At the HSE06 level, Li on C's site in C (Fd-3m) (charge -2, spin 1/2, about C3v symmetry, nucleus: C with 4 C at 1.49 to 1.55 Å, 1.49 Å from the atom with the most spin, mean of 3 alike) shows a carbon-13 contact hyperfine coupling of -14.7 MHz, a ¹³C anisotropic hyperfine parameter b (A∥ = a + 2b) of 1.37 MHz, a spin-up minus spin-down electron count in the atom's Voronoi cell of -0.002 electrons, a s-orbital spin population in the atom's PAW sphere of -0.002 electrons and a net p-electron spin within the atom's projector augmented-wave sphere of -0.008 electrons.
At the r²SCAN on HSE06 geometries level, an Al-on-Si substitution adjacent to a B-on-C substitution (AlSi–BC) in zinc-blende SiC (3C polytype, charge -1, spin 1/2, about C3v symmetry, nucleus: C with 3 Si at 1.85 to 1.86 Å and 1 Al at 1.96 Å, 3.29 Å from the atom with the most spin, mean of 3 alike) (remark: in a test radical the isotropic part was over 25% off the all-electron value) shows a carbon-13 contact hyperfine coupling of 14.7 MHz and a ¹³C anisotropic hyperfine parameter b (A∥ = a + 2b) of 4.21 MHz.